Calculated properties

| formula | space group | method | K0 [GPa] |
|---|---|---|---|
| Ir4CuGa3 | I4/mmm | r2SCAN | 251 |